Computed values

Task: estimate the r2SCAN+rVV10 with HSE06 band edges result for the cubic ZnS(110)/AgCl(110) interface, lattice match 4.
Answer: VBO (ZnS relative to AgCl) -0.448 eV and CBO (ZnS relative to AgCl) 0.597 eV

Q: What does r2SCAN+rVV10 with HSE06 band edges give for Pc Ag2ZnSiS4(010) on I-42d CuInS2(101)?
A: The VBO (Ag2ZnSiS4 relative to CuInS2) is -1.03 eV and the CBO (Ag2ZnSiS4 relative to CuInS2) is 0.766 eV.

Task: estimate the r2SCAN+rVV10 with HSE06 band edges result for the Ag2SO4(111)/AlN(10-10) interface.
Answer: VBO (Ag2SO4 relative to AlN) -0.763 eV and CBO (Ag2SO4 relative to AlN) -3.25 eV

Task: estimate the r2SCAN+rVV10 with HSE06 band edges result for the AlGa3N4(010) [wurtzite (11-20)]/InGaN2(010) [wurtzite (10-10)] interface.
Answer: VBO (AlGa3N4 relative to InGaN2) -0.457 eV and CBO (AlGa3N4 relative to InGaN2) 1.68 eV

Q: What does r2SCAN+rVV10 with HSE06 band edges give for the SrCN2(01-12)/MoSe2(0001) interface?
A: The VBO (SrCN2 relative to MoSe2) is -0.0366 eV and the CBO (SrCN2 relative to MoSe2) is 2.97 eV.

Task: estimate the r2SCAN+rVV10 with HSE06 band edges result for the LaScO3(100)/SrTiO3(110) interface.
Answer: VBO (LaScO3 relative to SrTiO3) -0.270 eV and CBO (LaScO3 relative to SrTiO3) 2.23 eV

Q: What does r2SCAN+rVV10 with HSE06 band edges give for the Sb2S3(100)/ZnF2(100) interface?
A: The VBO (Sb2S3 relative to ZnF2) is 3.22 eV and the CBO (Sb2S3 relative to ZnF2) is -1.15 eV.

Task: estimate the r2SCAN+rVV10 with HSE06 band edges result for the cubic CdS(110)/PbS(110) interface, lattice match 2.
Answer: VBO (CdS relative to PbS) -1.39 eV and CBO (CdS relative to PbS) 0.281 eV

Task: estimate the r2SCAN+rVV10 with HSE06 band edges result for the PbSe(110)/InS(010) interface.
Answer: VBO (PbSe relative to InS) 0.992 eV and CBO (PbSe relative to InS) -0.585 eV

Task: estimate the r2SCAN+rVV10 with HSE06 band edges result for the cubic CdS(110)/SrBi2O4(100) interface, lattice match 2.
Answer: VBO (CdS relative to SrBi2O4) -0.0851 eV and CBO (CdS relative to SrBi2O4) -1.51 eV

Q: What does r2SCAN+rVV10 with HSE06 band edges give for the Sr3SiO5(100)/trigonal La2O3(0001) interface?
A: The VBO (Sr3SiO5 relative to La2O3) is 0.713 eV and the CBO (Sr3SiO5 relative to La2O3) is 1.05 eV.

Task: estimate the r2SCAN+rVV10 with HSE06 band edges result for the LaTaO4(001)/cubic CdSe(110) interface.
Answer: VBO (LaTaO4 relative to CdSe) -1.88 eV and CBO (LaTaO4 relative to CdSe) 1.73 eV